DFT results

Task: estimate the PET-OMat-S (machine-learned potential) result for HfInTe2 (R-3m).
Answer: shear modulus (VRH average) 9.29 GPa, isotropic Young's modulus in the Voigt–Reuss–Hill (VRH) scheme 24.73 GPa, elastic stiffness constant C11 48.04 GPa, elastic stiffness constant C12 9.02 GPa, elastic stiffness constant C13 12.84 GPa and elastic stiffness constant C33 56.07 GPa

Task: estimate the MACE-MPA-0 (machine-learned potential) result for BiIn₂Ni₆Sb (#187).
Answer: shear modulus (VRH average) 42.61 GPa, isotropic Young's modulus in the Voigt–Reuss–Hill (VRH) scheme 112.9 GPa, elastic stiffness constant C11 167.4 GPa, elastic stiffness constant C12 108.3 GPa, elastic stiffness constant C13 50.54 GPa and elastic stiffness constant C33 212.9 GPa